PET-OMat-S (machine-learned potential) predicts that TiTa$_{2}$ [P$\bar{3}$m1] has an atomic volume of 17.9 A^3/atom.